First-principles data

| compound | space group | system | functional | remark | result |
|---|---|---|---|---|---|
| ordered Si$_{1.5}$Ge$_{0.5}$C | No. 20 | - | DFT-LDA | - | computed E$_{g}$ 0.29 eV |
| coesite (silica) | - | neutral interstitial Li ($\mathrm{Li_{i}}$), 24-atom cell, O-rich | RPBE | doubtful: it includes the strain energy of another functional's geometry | defect formation enthalpy ΔH$_{f}$ 2.72 eV |